Simulation summary

bare TiN(100) surface, H2 adsorbed on a full inhibitor layer of HCOOH (bound by HCOOH → CHO2* + ½ H2; 5.6 per nm²), 1.78 nm² cell | rev-vdW-DF2//r²SCAN+rVV10 (remark: r2SCAN+rVV10 missed its lab check on layers' densities and losses) | energy of molecular adsorption, with negative values meaning bound -0.09 eV
amorphous HfO2 with 6.7 OH per nm², tetrakis(dimethylamido)hafnium adsorbed on a full inhibitor layer of isopropanol (bound by iPrOH + OH* → C3H7O* + H2O; 5.0 per nm²), 1.19 nm² cell | r²SCAN+rVV10 (remark: not checked against measurements; one patch of a glass that a learned potential made) | energy of molecular adsorption, with negative values meaning bound -0.74 eV
a-SiO2 (4.1 OH/nm²), HfCl4 adsorbed on a full inhibitor layer of (dimethylamino)dimethyl(3,3,3-trifluoropropyl)silane (bound by SiMe2(C2H4CF3)(NMe2) + H* → SiC5H10F3* + C2H7N; 2.1 per nm²), 1.45 nm² cell | optB88-vdW//r²SCAN+rVV10 (remark: not checked against measurements; one patch of a glass that a learned potential made; the slab has a lower form) | energy of molecular adsorption, with negative values meaning bound -0.74 eV
bare Ru(0001), H2 adsorbed on a full inhibitor layer of 2,2,6,6-tetramethyl-3,5-heptanedione (enol) (bound by Hthd → C11H19O2* + ½ H2; 1.9 per nm²), 1.57 nm² cell | optB88-vdW//r²SCAN+rVV10 (remark: r2SCAN+rVV10 missed its lab check on layers' densities and losses) | energy of molecular adsorption, with negative values meaning bound -0.41 eV
pristine W(110), H2O adsorbed on a full inhibitor layer of diethyl sulfide (bound by Et2S → C2H5S* + C2H5*; 2.7 per nm²), 1.48 nm² cell | r²SCAN+rVV10 (remark: this method missed its lab check on layers' densities and losses; the reference surface relaxed to a lower form) | energy of molecular adsorption, with negative values meaning bound -0.40 eV
pristine Cu(111), (cyclopentadienyl)tris(dimethylamido)hafnium adsorbed on a full inhibitor layer of isopropanol (bound by iPrOH → C3H7O* + ½ H2; 3.4 per nm²), 1.48 nm² cell | rev-vdW-DF2//r²SCAN+rVV10 (remark: not checked against measurements) | energy of molecular adsorption, with negative values meaning bound -0.58 eV